First-principles data

formula, case, theory, remark, result
"β-Si3N4(0001) with 6.0 NH2 and 6.0 NH per nm², then modified (added HCl: 2.7 per nm²)", "recoil ejection of NH4 from the surface, kick along the outward normal to the group NH4 as a whole, which has no covalent bonds to the surface and whose N lies 1.01 Å below the highest atom, 1.50 nm² cell at 0 K", r2SCAN+rVV10 on r2SCAN geometries, "not checked against measurements; it's an ion on the surface but leaves neutral, so this includes moving an electron", frozen-geometry removal energy E_rem of neutral NH4 5.82 eV
α-quartz SiO2(0001) with 9.7 F per nm², "recoil ejection of O from the surface, kick along the outward normal to the O atom, which has 2 O-Si bonds to the surface and lies 1.87 Å below the highest atom, 1.44 nm² cell at 0 K", RPBE on r2SCAN geometries, not checked against measurements, vertical dissociation energy for removing a neutral oxygen atom at fixed geometry 8.73 eV
clean Si(100)-p(2×2) with buckled dimers, "recoil ejection of Si from the surface, kick along the outward normal to the Si atom, which has 4 Si-Si bonds to the surface and lies 1.46 Å below the highest atom, 1.18 nm² cell at 0 K", PBEsol on r2SCAN geometries, the same calculation in r2SCAN missed its lab check on differences between elements' cohesive energies, vertical dissociation energy for removing a neutral silicon atom at fixed geometry 8.19 eV
"fluorinated monoclinic HfO2(001), with 7.6 bridging F per nm²", "recoil ejection of O from the surface, kick along the outward normal to the O atom, which has 3 O-Hf bonds to the surface and lies 1.71 Å below the highest atom, 1.06 nm² cell at 0 K", r2SCAN, not checked against measurements, vertical dissociation energy for removing a neutral oxygen atom at fixed geometry 9.98 eV
"fluorinated α-Al2O3(0001), with 5.1 terminal F and 5.1 bridging F per nm²", "recoil ejection of F from the surface, kick along the outward normal to the F atom, which has 1 F-Al bond to the surface and is outermost, 1.37 nm² cell at 0 K", r2SCAN+rVV10 on r2SCAN geometries, not checked against measurements, vertical dissociation energy for removing a neutral fluorine atom at fixed geometry 7.00 eV
"initially bare Cu(111), then modified (added H: 13.7 per nm²)", "recoil ejection of Cu from the surface, kick along the outward normal to the Cu atom, which has 9 Cu-Cu and 3 Cu-H bonds to the surface and lies 0.79 Å below the highest atom, 0.66 nm² cell at 0 K", RPBE on r2SCAN geometries, the same calculation in r2SCAN missed its lab check on differences between elements' cohesive energies, vertical dissociation energy for removing a neutral copper atom at fixed geometry 4.03 eV
"Si0.5Ge0.5(100)-(2×1), with one H on each dimer atom, then modified (H replaced by F: 1.6 per nm²)", "recoil ejection of F from the surface, kick along the outward normal to the F atom, which has 1 F-Si bond to the surface and is outermost, 1.22 nm² cell at 0 K", r2SCAN+rVV10 on r2SCAN geometries, not checked against measurements, vertical dissociation energy for removing a neutral fluorine atom at fixed geometry 5.89 eV
"fluorinated MgO(111), with 13.1 bridging F per nm²", "recoil ejection of MgF from the surface, kick along the outward normal to the group MgF as a whole with ligands that it shared with its neighbours, which has 3 Mg-O, 2 Mg-F and 2 F-Mg bonds to the surface and whose Mg lies 0.96 Å below the highest atom, 0.91 nm² cell at 0 K", r2SCAN+rVV10 on r2SCAN geometries, not checked against measurements, frozen-geometry removal energy E_rem of neutral MgF 11.25 eV